Computed values

| Crystal | Space group | System | Functional | Remark | Result | observed |
|---|---|---|---|---|---|---|
| tetragonal ordered Hg0.5Zn0.5Te | I-42d | at 4.5 GPa | HSE06 hybrid DFT | - | calculated minimum direct energy gap 1.283 eV | - |
| orthorhombic AlNO2Zn2 | Cmc21 | - | sX-LDA | - | calculated minimum direct energy gap 3.119 eV | - |
| rhombohedral HNaSeZn | R-3m | -1.5% biaxial strain in the (11-20) plane | r2SCAN meta-GGA | - | calculated minimum direct energy gap 2.752 eV | - |
| rhombohedral AsClSr2 | R-3m | - | HSE06 hybrid DFT | - | calculated minimum direct energy gap 2.047 eV | - |
| B3 quicklime | - | - | r2SCAN meta-GGA | - | calculated minimum direct energy gap 4.377 eV | CaO (NaCl type, Fm-3m): smallest direct gap = 6.88 eV (single crystal, 2 K, direct gap at X point) |
| Cd5S3SeTe | Imm2 | - | r2SCAN meta-GGA | - | calculated minimum direct energy gap 0.941 eV | - |
| MgHgSn2As3P | P1 | +2.25% biaxial strain in the (001) plane, other dimensions held | PBEsol0+SOC | - | calculated minimum direct energy gap 1.013 eV; strain energy 11.13 meV atom⁻¹; average in-plane stress (tensile positive) 2.846 GPa | - |
| corundum-type gallium(III) oxide | - | - | RS-DDH | - | calculated minimum direct energy gap 5.599 eV | smallest direct gap = 5.3 eV (α (corundum)) |
| Mg2Si | Fm-3m | at 1.5 GPa | HSE12s | - | calculated minimum direct energy gap 2.682 eV | Mg2Si (fluorite, Fm-3m) at ambient pressure: smallest direct gap = 2.1 eV (Γ15 to Γ1 transition, from optical spectra) |
| Ga2AlP3 | I-4m2 | +3% biaxial strain in the (001) plane | DFT-LDA | - | calculated minimum direct energy gap 1.223 eV | - |
| Ca4PSbBr2 | P2/m | on the lattice of Ca4PAsBr2 | DFT (PBEsol) | - | calculated minimum direct energy gap 0.548 eV | - |
| tetragonal ordered In0.5Al0.5Bi | P-4m2 | on the lattice of InAlSb2 | HISS+SOC | doubtful: the gap is so narrow that the bands may be crossed or inverted | calculated minimum direct energy gap 0.098 eV | - |